Computed values

- Zr2NiAs2 (P63/mmc), (10-14) surface, ending in As over Zr: r2SCAN surface energy 1.39 J/m²
- tetragonal K₃O(NO₂) (I4cm), (310) surface plane, K-terminated, with K₂O₂ beneath, from the bulk band edges: r2SCAN electron affinity 1.88 eV
- Nb0.25Mo0.75Pt (Pmma), random alloy: r2SCAN formation energy -0.45 eV per atom
- alpha-alumina (R3̄c), complex formed by a Zn-for-Al substitution and a Ge-for-Al substitution: r2SCAN transition level above valence band (+2/+1) -0.22 eV, transition level above valence band (+1/0) 0.19 eV, transition level above valence band (0/-2) 5.34 eV